We ran HSE on wurtzite-stannite CdCu₂SiS₄ (remark: without LO-TO splitting) and found that its maximum zone-center phonon frequency (no LO-TO splitting) is 531 cm⁻¹.
When CaAl₂Bi₂ (space group R3̄m) is calculated with GGA-PBEsol, the atomic volume is 29.9 Å3/atom.
We ran HSE on ReIr₅ (space group Cmmm) (biaxially strained by +1.5% in the (001) plane) and found that its electronic DOS in a window of about ±0.2 eV centered on the Fermi energy is 0.585 states/eV per atom, its strain energy per atom is 13.97 meV/atom and its mean in-plane stress σ∥ (positive = tensile) is 10.33 GPa.
We ran B1WC on CoPS (space group Pmn21) (+2% uniaxial strain along [100]) and found that its calculated band gap is 1.34 eV. Measurements on unstrained CoPS (pyrite-type derivative, tetragonal) find a band gap of 0.4 eV (298 K).